First-principles data

We ran Boltzmann equation in PET-OMat, on a structure that the potential relaxed and DFT didn't on trigonal Ce2N2Te (space group No. 164) (temperature: 300) and found that its mean lattice thermal conductivity at 300 K by the Boltzmann equation in a learned potential is 8.24 W/(m K), its lattice thermal conductivity in its best direction at 300 K by the Boltzmann equation in a learned potential is 9.32 W/(m K), its lattice thermal conductivity in its worst direction at 300 K by the Boltzmann equation in a learned potential is 6.10 W/(m K), its ratio of the best direction's lattice thermal conductivity to the worst's at 300 K by the Boltzmann equation in a learned potential is 1.53, its mean lattice thermal conductivity with one isotope of each element at 300 K by the Boltzmann equation in a learned potential is 8.59 W/(m K) and its mean width of the phonons, as a share of their frequency, at 300 K by the Boltzmann equation in a learned potential is 1.7 %.

We ran Boltzmann equation in PET-MAD (on a structure that the potential relaxed and DFT didn't) on RaNiO2 (space group Cmcm) (temperature: 300) and found that its mean lattice thermal conductivity at 300 K by the Boltzmann equation in a learned potential is 3.80 W/(m K), its lattice thermal conductivity in its best direction at 300 K by the Boltzmann equation in a learned potential is 8.90 W/(m K), its lattice thermal conductivity in its worst direction at 300 K by the Boltzmann equation in a learned potential is 1.20 W/(m K), its ratio of the best direction's lattice thermal conductivity to the worst's at 300 K by the Boltzmann equation in a learned potential is 7.36, its mean lattice thermal conductivity with one isotope of each element at 300 K by the Boltzmann equation in a learned potential is 3.90 W/(m K) and its mean width of the phonons, as a share of their frequency, at 300 K by the Boltzmann equation in a learned potential is 3.2 %.